With DFT-r2SCAN, we obtain for Si: silicon with 1 B added and 2 Si removed, structure c6f3a9 an energy relative to the starting structure of -3.45 eV.